Calculated properties

reaction [Pd(C$_{3}$H$_{4}$N$_{2}$)(H$_{2}$O)$_{3}$]²⁺ + C$_{3}$H$_{4}$N$_{2}$ ⇌ [Pd(C$_{3}$H$_{4}$N$_{2}$)$_{2}$(H$_{2}$O)$_{2}$]²⁺ + H$_{2}$O in aqueous solution, ligand, in any protonation state: pyrazole | ωB97M-V/SMD//B3LYP-D4 with 12 explicit outer waters plus a DLPNO-CCSD(T) correction found without them (remark: the same calculation in ωB97M-V/SMD missed its lab check; the method's mean absolute error on like measurements is 2.3 log units) | base-10 logarithm of the binding constant K at 25 °C: 10.1
aqueous-phase conversion of [Rh(H$_{2}$O)$_{6}$]³⁺ to [Rh(C$_{2}$H$_{8}$N$_{2}$)(H$_{2}$O)$_{4}$]³⁺ by uptake of neutral C$_{2}$H$_{8}$N$_{2}$ and loss of 2 H$_{2}$O, ligand, in any protonation state: ethylenediamine | PBE0-D3(BJ)/SMD//B3LYP-D4 with 12 explicit outer waters (remark: the same calculation in ωB97M-V/SMD missed its lab check; the method's mean absolute error on like measurements is 3.3 log units; a structure keeps a stray imaginary mode) | base-10 logarithm of the binding constant K at 25 °C: 28.7
[Sr(H$_{2}$O)$_{9}$]²⁺ + C$_{4}$H$_{4}$O$_{6}$²⁻ = [Sr(C$_{4}$H$_{4}$O$_{6}$)(H$_{2}$O)$_{6}$] + 3 H$_{2}$O (aqueous), ligand, in any protonation state: L-tartrate | r2SCAN-D4/SMD//B3LYP-D4 with no outer waters (remark: the same calculation in ωB97M-V/SMD missed its lab check; the method's mean absolute error on like measurements is 10.1 log units) | base-10 logarithm of the binding constant K at 25 °C: 5.2
the aqueous equilibrium [Rh(H2O)6]³⁺ + C2H4NO2⁻ ⇌ [Rh(C2H4NO2)(H2O)4]²⁺ + 2 H2O, ligand, in any protonation state: glycinate | ωB97M-V/SMD//B3LYP-D4 with 12 explicit outer waters plus a DLPNO-CCSD(T) correction found without them (remark: the same calculation in ωB97M-V/SMD missed its lab check; the method's mean absolute error on like measurements is 2.3 log units; a structure keeps a stray imaginary mode) | base-10 logarithm of the binding constant K at 25 °C: 22.8
aqueous-phase conversion of [Ga(H$_{2}$O)$_{6}$]³⁺ to [Ga(C$_{4}$H$_{13}$N$_{3}$)(H$_{2}$O)$_{3}$]³⁺ by uptake of neutral C$_{4}$H$_{13}$N$_{3}$ and loss of 3 H$_{2}$O, ligand, in any protonation state: diethylenetriamine | PBE0-D3(BJ)/SMD//B3LYP-D4 with no outer waters (remark: the same calculation in ωB97M-V/SMD missed its lab check; the method's mean absolute error on like measurements is 10.0 log units) | base-10 logarithm of the binding constant K at 25 °C: 29.6
the aqueous equilibrium [Cu(C2H8N2)2(H2O)2]²⁺ + C2H8N2 ⇌ [Cu(C2H8N2)3]²⁺ + 2 H2O, ligand, in any protonation state: ethylenediamine | r2SCAN-D4/SMD//B3LYP-D4 with no outer waters (remark: the same calculation in ωB97M-V/SMD missed its lab check; the method's mean absolute error on like measurements is 10.1 log units) | base-10 logarithm of the binding constant K at 25 °C: 1.2
binding of the H$_{3}$SiO$_{4}$⁻ anion to [Sc(H$_{3}$SiO$_{4}$)(H$_{2}$O)$_{5}$]²⁺ yielding [Sc(H$_{3}$SiO$_{4}$)$_{2}$(H$_{2}$O)$_{4}$]⁺ + H$_{2}$O in water, ligand, in any protonation state: silicate | PBE0-D3(BJ)/SMD//B3LYP-D4 with 12 explicit outer waters (remark: the same calculation in ωB97M-V/SMD missed its lab check; the method's mean absolute error on like measurements is 3.3 log units) | base-10 logarithm of the binding constant K at 25 °C: 7.8
aqueous-phase ligand exchange [Pb(C$_{3}$H$_{2}$O$_{4}$)(H$_{2}$O)$_{3}$] + C$_{3}$H$_{2}$O$_{4}$²⁻ → [Pb(C$_{3}$H$_{2}$O$_{4}$)$_{2}$(H$_{2}$O)]²⁻ + 2 H$_{2}$O, ligand, in any protonation state: malonate | r2SCAN-D4/SMD//B3LYP-D4 with no outer waters (remark: the same calculation in ωB97M-V/SMD missed its lab check; the method's mean absolute error on like measurements is 10.1 log units) | base-10 logarithm of the binding constant K at 25 °C: 7.7
aqueous equilibrium [Ce(H2O)8]³⁺ + C8H4O4²⁻ ⇌ [Ce(C8H4O4)(H2O)8]⁺, ligand, in any protonation state: phthalate | ωB97M-V/SMD//B3LYP-D4 with no outer waters (remark: this method missed its lab check; the method's mean absolute error on like measurements is 9.3 log units) | base-10 logarithm of the binding constant K at 25 °C: 12.2 | Δ$_{r}$G° at 25 °C: -69.5 kJ mol⁻¹
ligand substitution reaction [Ir(H$_{2}$O)$_{6}$]³⁺ + C$_{6}$H$_{5}$N$_{3}$ → [Ir(C$_{6}$H$_{5}$N$_{3}$)(H$_{2}$O)$_{5}$]³⁺ + H$_{2}$O in water, ligand, in any protonation state: benzotriazole | ωB97M-V/SMD//B3LYP-D4 with no outer waters (remark: this method missed its lab check; the method's mean absolute error on like measurements is 9.3 log units) | base-10 logarithm of the binding constant K at 25 °C: 9.4 | Δ$_{r}$G° at 25 °C: -53.7 kJ mol⁻¹
aqueous-phase ligand exchange [Ru(C$_{2}$O$_{4}$)(H$_{2}$O)$_{4}$] + C$_{2}$O$_{4}$²⁻ → [Ru(C$_{2}$O$_{4}$)$_{2}$(H$_{2}$O)$_{2}$]²⁻ + 2 H$_{2}$O, ligand, in any protonation state: oxalate | PBE0-D3(BJ)/SMD//B3LYP-D4 with no outer waters (remark: the same calculation in ωB97M-V/SMD missed its lab check; the method's mean absolute error on like measurements is 10.0 log units) | base-10 logarithm of the binding constant K at 25 °C: 11.0
reaction [Ce(H$_{2}$O)$_{8}$]³⁺ + C$_{5}$H$_{7}$NO$_{4}$²⁻ ⇌ [Ce(C$_{5}$H$_{7}$NO$_{4}$)(H$_{2}$O)$_{5}$]⁺ + 3 H$_{2}$O in aqueous solution, ligand, in any protonation state: L-glutamate | ωB97M-V/SMD//B3LYP-D4 with no outer waters (remark: this method missed its lab check; the method's mean absolute error on like measurements is 9.3 log units) | base-10 logarithm of the binding constant K at 25 °C: 18.4 | Δ$_{r}$G° at 25 °C: -104.7 kJ mol⁻¹
reaction [Mo(H$_{2}$O)$_{6}$]³⁺ + C$_{2}$H$_{4}$NO$_{2}$⁻ ⇌ [Mo(C$_{2}$H$_{4}$NO$_{2}$)(H$_{2}$O)$_{4}$]²⁺ + 2 H$_{2}$O in aqueous solution, ligand, in any protonation state: glycinate | ωB97M-V/SMD//B3LYP-D4 with 12 explicit outer waters (remark: this method missed its lab check; the method's mean absolute error on like measurements is 2.5 log units) | base-10 logarithm of the binding constant K at 25 °C: 9.0 | Δ$_{r}$G° at 25 °C: -51.2 kJ mol⁻¹
[Ir(H$_{2}$O)$_{6}$]³⁺ + C$_{2}$H$_{2}$N$_{3}$⁻ ⇌ [Ir(C$_{2}$H$_{3}$N$_{3}$)(OH)(H$_{2}$O)$_{4}$]²⁺ + H$_{2}$O in water, ligand, in any protonation state: 1,2,4-triazole | ωB97M-V/SMD//B3LYP-D4 with no outer waters (remark: this method missed its lab check; the method's mean absolute error on like measurements is 9.3 log units) | base-10 logarithm of the binding constant K at 25 °C: 27.5 | Δ$_{r}$G° at 25 °C: -157.2 kJ mol⁻¹
the aqueous equilibrium [Ce(C2O4)(H2O)6]²⁺ + C2O4²⁻ ⇌ [Ce(C2O4)2(H2O)5] + H2O, ligand, in any protonation state: oxalate | LC-ωPBE-D3(BJ)/SMD//B3LYP-D4 with no outer waters (remark: the same calculation in ωB97M-V/SMD missed its lab check; the method's mean absolute error on like measurements is 10.4 log units) | base-10 logarithm of the binding constant K at 25 °C: 18.4
the aqueous equilibrium [Ir(H2O)6]³⁺ + C2H4NO2⁻ ⇌ [Ir(C2H4NO2)(H2O)4]²⁺ + 2 H2O, ligand, in any protonation state: glycinate | r2SCAN-D4/SMD//B3LYP-D4 with no outer waters (remark: the same calculation in ωB97M-V/SMD missed its lab check; the method's mean absolute error on like measurements is 10.1 log units) | base-10 logarithm of the binding constant K at 25 °C: 32.2
the aqueous equilibrium [Ba(H2O)9]²⁺ + H2PO4⁻ ⇌ [Ba(H2PO4)(H2O)8]⁺ + H2O, ligand, in any protonation state: phosphate | PBE0-D3(BJ)/SMD//B3LYP-D4 with no outer waters (remark: the same calculation in ωB97M-V/SMD missed its lab check; the method's mean absolute error on like measurements is 10.0 log units) | base-10 logarithm of the binding constant K at 25 °C: 0.1
aqueous-phase ligand exchange [Cu(H$_{2}$O)$_{4}$]⁺ + C$_{6}$H$_{8}$N$_{3}$O$_{2}$⁻ → [Cu(C$_{6}$H$_{8}$N$_{3}$O$_{2}$)(H$_{2}$O)] + 3 H$_{2}$O, ligand, in any protonation state: L-histidinate | DLPNO-CCSD(T)/CBS//B3LYP-D4 plus ωB97M-V/SMD solvation with no outer waters (remark: the same calculation in ωB97M-V/SMD missed its lab check; the method's mean absolute error on like measurements is 9.5 log units) | base-10 logarithm of the binding constant K at 25 °C: 17.0
[Rh(H$_{2}$O)$_{6}$]³⁺ + CH$_{2}$N$_{5}$⁻ ⇌ [Rh(CH$_{3}$N$_{5}$)(OH)(H$_{2}$O)$_{4}$]²⁺ + H$_{2}$O in water, ligand, in any protonation state: 5-aminotetrazolate | ωB97M-V/SMD//B3LYP-D4 with 12 explicit outer waters plus a DLPNO-CCSD(T) correction found without them (remark: the same calculation in ωB97M-V/SMD missed its lab check; the method's mean absolute error on like measurements is 2.3 log units) | base-10 logarithm of the binding constant K at 25 °C: 12.5
reaction [Sn(H$_{2}$O)$_{5}$]²⁺ + NH$_{2}$OH ⇌ [Sn(NH$_{2}$OH)(H$_{2}$O)$_{4}$]²⁺ + H$_{2}$O in aqueous solution, ligand, in any protonation state: hydroxylamine | ωB97M-V/SMD//B3LYP-D4 with no outer waters (remark: this method missed its lab check; the method's mean absolute error on like measurements is 9.3 log units) | base-10 logarithm of the binding constant K at 25 °C: 4.4 | Δ$_{r}$G° at 25 °C: -25.4 kJ mol⁻¹
reaction [Cd(C$_{2}$H$_{3}$N$_{3}$)(H$_{2}$O)$_{5}$]²⁺ + C$_{2}$H$_{3}$N$_{3}$ ⇌ [Cd(C$_{2}$H$_{3}$N$_{3}$)$_{2}$(H$_{2}$O)$_{4}$]²⁺ + H$_{2}$O in aqueous solution, ligand, in any protonation state: 1,2,4-triazole | r2SCAN-D4/SMD//B3LYP-D4 with 12 explicit outer waters (remark: the same calculation in ωB97M-V/SMD missed its lab check; the method's mean absolute error on like measurements is 2.9 log units) | base-10 logarithm of the binding constant K at 25 °C: 1.5
aqueous-phase conversion of [Au(C$_{2}$H$_{8}$NO)(OH)(H$_{2}$O)$_{2}$]³⁺ to [Au(C$_{2}$H$_{7}$NO)$_{2}$(H$_{2}$O)]³⁺ by uptake of neutral C$_{2}$H$_{7}$NO and loss of 2 H$_{2}$O, ligand, in any protonation state: ethanolamine | PBE0-D3(BJ)/SMD//B3LYP-D4 with no outer waters (remark: the same calculation in ωB97M-V/SMD missed its lab check; the method's mean absolute error on like measurements is 10.0 log units; a structure keeps a stray imaginary mode) | base-10 logarithm of the binding constant K at 25 °C: 20.4
binding of the C$_{6}$H$_{5}$O$_{3}$⁻ anion to [Cu(H$_{2}$O)$_{6}$]²⁺ yielding [Cu(C$_{6}$H$_{5}$O$_{3}$)(H$_{2}$O)$_{4}$]⁺ + 2 H$_{2}$O in water, ligand, in any protonation state: maltolate | PBE0-D3(BJ)/SMD//B3LYP-D4 with no outer waters (remark: the same calculation in ωB97M-V/SMD missed its lab check; the method's mean absolute error on like measurements is 10.0 log units) | base-10 logarithm of the binding constant K at 25 °C: 19.9
aqueous-phase ligand exchange [Cu(C$_{5}$H$_{7}$O$_{2}$)(H$_{2}$O)$_{4}$]⁺ + C$_{5}$H$_{7}$O$_{2}$⁻ → [Cu(C$_{5}$H$_{7}$O$_{2}$)$_{2}$(H$_{2}$O)$_{2}$] + 2 H$_{2}$O, ligand, in any protonation state: acetylacetonate | PBE0-D3(BJ)/SMD//B3LYP-D4 with no outer waters (remark: the same calculation in ωB97M-V/SMD missed its lab check; the method's mean absolute error on like measurements is 10.0 log units) | base-10 logarithm of the binding constant K at 25 °C: 14.0